Calculations on RP-phase Sr$_{5}$Ti$_{4}$O$_{13}$ co-doped with 2 K at the Sr site and 2 Ta at the Ti site per 2 f.u. (lowest-energy arrangement found, stress-free, in C2, axes from the undistorted RP structure with a ≤ b) with LDA (remark: the same calculation in PBEsol on the r2SCAN+rVV10 structure missed its lab check) yield an optical dielectric constant along the a axis of 5.47, an ε^∞_bb of 5.47 and an ε$_{∞}$ along c of 5.05.

With r2SCAN, we obtain for antipolar orthorhombic (Pbca) Hf0.5Zr0.5O2 with N on 3.12% of the anion sites and compensating vacancies on 1.56% of the O sites (clamped to the polar phase's (111) plane at -2% biaxial strain, in its own lowest orientation, one quasi-random Hf16Zr16O61N2 cell) (remark: not checked against measurements) a shortest axis of the pseudocubic unit cell of 5.014 Å, an intermediate pseudocubic lattice parameter of 5.063 Å and a longest cell edge in the pseudocubic setting of 5.212 Å.

Calculations on the reaction C2H2* → 2 CH* on Al-terminated D023-ZrAl3(110) with r²SCAN+rVV10//rev-vdW-DF2 (remark: the same calculation in rev-vdW-DF2 missed its lab check) yield an activation barrier relative to the adsorbed reactant of 1.29 eV and a TS energy vs. gas-phase reactant of -1.50 eV.

Calculations on Al diffusion along the coincidence interface of Cu(001) with TiN(001) (matched at 13:9 surface cells, rotated by 33.7°, TiN strained by 1.5% and 1.5%) with r2SCAN (remark: this method missed its lab check; an idealized interface) yield a migration barrier of the Al_Cu–V_Cu complex in the [110] direction of 0.99 eV, a migration barrier of the Al_Cu–V_Cu complex in the [-110] direction of 0.99 eV, an Al interstitial(cy) migration barrier along [110] of 1.11 eV and an Al interstitial(cy) migration barrier along [-110] of 1.11 eV.

Calculations on a Ga atom (bonded to 4 O; 2.84 Å from the defect) at an O vacancy (charge 0; the missing O was bonded to 1 Ga and 2 Zn; nearest metals Ga at 1.5 Å, Zn at 1.8 Å, Zn at 2.1 Å, Ga at 2.8 Å and Ga at 3.3 Å) in amorphous oxide of Ga and Zn in the atomic ratio 1:1 with LAK on r²SCAN geometries (remark: such values missed their lab check; a learned potential made the glass) yield a ⁷¹Ga quadrupolar coupling constant C_Q of 23.1 MHz.

With HSE06-D3(BJ)//r²SCAN+rVV10, we obtain for the etch step (*GeF)(*Si)2SiF + F2(g) → (*GeF)(*Si)SiF2 + *SiF (F2 breaking the Si-Si back bond) on (2×1) Si$_{0.5}$Ge$_{0.5}$(100) with one fluorine atom chemisorbed on each atom of the surface dimers (silicon atom with starting bonds of 1.59 Å to fluorine, 2.35 and 2.35 Å to silicon and 2.47 Å to germanium, losing the 2.35 Å bond, 1.22 nm² simulation cell) (remark: not checked against measurements; one random arrangement of the alloy) an E$_{rxn}$ (product minus isolated reactants) of -7.03 eV.

Calculations on Ru-for-Si substitution at the (011) twin boundary of MnP-structure NiSi (1.51 solute atoms/nm²) with PBEsol (remark: not checked against measurements) yield a lowest segregation energy relative to the same kind of site in bulk NiSi (negative if bound) of -0.15 eV.

Calculations on atomic oxygen (one atom) on free-standing pristine ML 1H-WSe$_{2}$ with HSE06-D3(BJ) on r²SCAN+rVV10 geometries (remark: r2SCAN+rVV10 missed the one such barrier measured; a lower site may be missing; a trap on the path costs more to leave; the highest hop lies on one face, not in the crossing; partly strain, at r2SCAN+rVV10's lattice constant) yield a through-sheet diffusion barrier measured from the landing position of 1.76 eV.

Calculations on Cd–Se bond oxidation in Cd(OH)(H$_{2}$O)$_{2}$-SeH (CdSe cluster model) by aqueous Br$_{2}$ (3 additional explicit water molecules, 1 M etchant, stepwise oxidation) with ωB97M-V/SMD//B3LYP-D4 (remark: this method missed its lab check; the vibrations don't confirm a saddle; includes the metal's uptake of water; the metal may hold too few waters) yield a Gibbs energy at 25 °C of the fifth transition state, in which the cadmium–selenium bond breaks, measured from the separate reactants of -100.7 kJ/mol.

With PBEsol, we obtain for randomly placed Cl atoms on Co sites in CoSi2 (space group Fm-3m) (2.9 per 100 lattice sites, or 9% of the Co sites) (remark: many defects may have changed form on relaxing) a smallest nearest-neighbour separation between chlorine atoms of 3.02 Å, a closest Cl···Co contact of 3.05 Å, a closest Cl···Si contact of 2.14 Å, a smallest nearest-neighbour separation between cobalt atoms of 3.67 Å, a closest Co···Si contact of 2.18 Å and a smallest nearest-neighbour separation between silicon atoms of 2.40 Å.

Calculations on InN (P63mc) with Te on 2.78% of the N sites (8.9×10²⁰ cm⁻³) (periodic array of neutral dopants, at the undoped r2SCAN lattice, no spin-orbit coupling) with r2SCAN (remark: the same calculation in HSE06 missed its lab check) yield a Burstein–Moss shift of the undoped host at the same electron concentration in the rigid-band approximation of 1.741 eV, an optical effective mass for the same electron doping modeled by a rigid Fermi-level shift in the undoped host of 0.426 m_e and an unscreened plasmon energy of the undoped host at matched electron density in the rigid-band approximation (RBA) of 1.70 eV.

With r²SCAN+rVV10, we obtain for the reaction O-H* + InEt3 → O-InEt2* + C2H6 (first ligand exchange) on hydroxylated α-Al2O3(0001), with 15.3 bridging OH per nm² (1.37 nm² cell) a top of the slab's occupied states referenced to vacuum after the step once any gaseous product has left of -4.96 eV, an E$_{LUMO}$ − E$_{vac}$ of the slab after reaction, with any gaseous byproduct removed of -0.94 eV and a post-step minus pre-step surface dipole moment per cell (outward positive, any released gas excluded) of -0.39 e Å.

With HSE06, we obtain for the H–vacancy complex (H$_{i}$–V$_{Si}$) in alpha-quartz silicon dioxide (energetically preferred configuration in each charge state) (remark: depends on the cell's size; not checked against measurements) an acceptor ionization energy (−1/0) of 3.63 eV, a ∂(ε(0/-1) − E$_{VBM}$)/∂P of -237 meV/GPa and a shift per unit pressure of the (0/-1) trap depth measured from the conduction band edge, E$_{C}$ − E$_{T}$ of 342 meV/GPa.

Calculations on tetragonal (P42/nmc) ZrO2 with Y on 6.25% of the cation sites and V on 6.25% of the cation sites (stress-free, one quasi-random Zr28Y2V2O64 cell) with PBEsol (remark: not checked against measurements) yield a shortest axis of the pseudocubic unit cell of 5.077 Å, an intermediate pseudocubic lattice parameter of 5.108 Å and a longest cell edge in the pseudocubic setting of 5.174 Å.

With HISS, we obtain for C on O's site with added H near the interface of amorphous Al2O3 on amorphous InGaZn4O7 (1.9 Å into the amorphous InGaZn4O7 from interface 1) (remark: one site in one model; includes a wider rearrangement of the stack; not checked against measurements) a detachment energy of hydrogen as a free atom, with the charge state staying at +3 of 2.30 eV, a detachment energy of hydrogen as a free atom, with the charge state staying at +1 of 3.31 eV, a detachment energy of hydrogen as a free atom, with the charge state staying at -1 of 2.74 eV and an energy required to remove the H atom to a free atom, with the Fermi level at the CBM of amorphous InGaZn$_{4}$O$_{7}$ of 2.23 eV.

Calculations on Ge on Al's site in a stack of amorphous Al2O3 between Mo(110) electrodes with 6.2 more O per nm² (2.4 Å from the electrode's outer plane at interface 1, at a site bonded to 5 O, 8.9×10¹³ per cm²) with r2SCAN (remark: one site in one model; includes a wider rearrangement of the stack; not checked against measurements) yield a formation energy at the electrode's Fermi level (against Ge and fcc Al) of 3.82 eV.